{"formula": "TiNi12", "sg": "#139", "case": "V(Ni) (q = 0) center (10-fold site), 26-atom supercell, Ti-rich conditions", "xc": "r2SCAN meta-GGA", "remark": "doubtful", "formation energy [eV]": 0.96}
{"formula": "Nb6WC2N5", "sg": "#1", "case": "N(C) (q = 0) center (next to 6 Nb), 28 atoms per supercell, pure elements as reference", "xc": "HSE06 hybrid DFT", "remark": "doubtful: it includes the strain energy of another functional's geometry", "formation energy [eV]": -2.10}
{"formula": "ordered YGa0.75Al0.25", "sg": "#25", "case": "Al(i) (q = 0) center, 32 atoms per supercell, pure elements as reference", "xc": "r2SCAN meta-GGA", "remark": "doubtful: a label or description may not fit the structure that was computed", "formation energy [eV]": 0.80}
{"formula": "La2BiSbTe2", "sg": "#115", "case": "Bi(La) (q = 0) center, 24 atoms per supercell, pure elements as reference", "xc": "MACE-MPA-0 (machine-learned potential)", "formation energy [eV]": 4.09}
{"formula": "In5GaP4Sb2", "sg": "#21", "case": "Sb(P) (q = 0) center, 24 atoms per supercell, pure elements as reference", "xc": "HSE06 hybrid DFT", "remark": "doubtful: it includes the strain energy of another functional's geometry", "formation energy [eV]": 0.40}
{"formula": "Mn3TeO8", "sg": "#12", "case": "V(O) (q = 0) center (site 2 of 3), 36 atoms per supercell, pure elements as reference", "xc": "BEEF-vdW", "remark": "not the ground state; doubtful: it includes the strain energy of another functional's geometry", "formation energy [eV]": 2.30}
{"formula": "AlPS2Se2", "sg": "#16", "case": "S(Se) (q = 0) center, 24 atoms per supercell, pure elements as reference", "xc": "r²SCAN+D3(BJ)", "formation energy [eV]": -0.46}
{"formula": "Ti4FeZn", "sg": "#123", "case": "V(Ti) (q = 0) center (13-fold site), 24 atoms per supercell, pure elements as reference", "xc": "HSE06 hybrid DFT", "remark": "doubtful: it includes the strain energy of another functional's geometry", "formation energy [eV]": 4.15}
{"formula": "SrScPt2In", "sg": "I-4m2", "case": "neutral Sc vacancy, 25-atom cell, from the pure elements", "xc": "PET-OMAD-S (machine-learned potential)", "formation energy [eV]": 2.09}
{"formula": "Zr4CuGa", "sg": "#97", "case": "Zr(Ga) (q = 0) center, 24 atoms per supercell, pure elements as reference", "xc": "r²SCAN+SOC", "remark": "doubtful: it includes the strain energy of another functional's geometry", "formation energy [eV]": 2.29}
{"formula": "Ca2Pt4CuSi3", "sg": "#115", "case": "Cu(Si) (q = 0) center (4-fold site), 30 atoms per supercell, pure elements as reference", "xc": "GGA-PBEsol", "formation energy [eV]": 1.17}
{"formula": "Ti2Mo4Si5", "sg": "#15", "case": "V(Mo) (q = 0) center (8-fold site), 44 atoms per supercell, pure elements as reference", "xc": "PET-OMAD-S (machine-learned potential)", "formation energy [eV]": 1.12}
{"formula": "Pt9ZnIn2", "sg": "#123", "case": "Pt(In) (q = 0) center, 24 atoms per supercell, pure elements as reference", "xc": "r²SCAN+SOC", "remark": "doubtful: it includes the strain energy of another functional's geometry", "formation energy [eV]": 1.81}
{"formula": "ordered Hg0.5Zn0.5Se0.75Te0.25", "sg": "#115", "case": "Zn(Se) (q = 0) center (next to 4 Zn), 32 atoms per supercell, pure elements as reference", "xc": "r²SCAN+D4", "formation energy [eV]": 4.24}
{"formula": "ordered Hf0.5Zr0.5OSe", "sg": "#25", "case": "Zr(Hf) (q = 0) center, 24 atoms per supercell, pure elements as reference", "xc": "PET-OMat-S (machine-learned potential)", "formation energy [eV]": 0.10}
{"formula": "Ca2MgNi2", "sg": "#127", "case": "V(Ni) (q = 0) center, 30 atoms per supercell, pure elements as reference", "xc": "MACE-MPA-0 (machine-learned potential)", "formation energy [eV]": 0.28}